At the TASK level, a substitutional Cl impurity at the S site (3-fold site) in Chevrel-phase Mo3S4 (1 in every 16 substituted) shows a theoretical widest gap near the Fermi level of 0.711 eV and a theoretical gap between filled and empty levels of 0.000 eV. Experiment gives undoped Mo3S4 (Mo6PbS8 type, R-3) a band gap of 0 eV (a metal, no gap).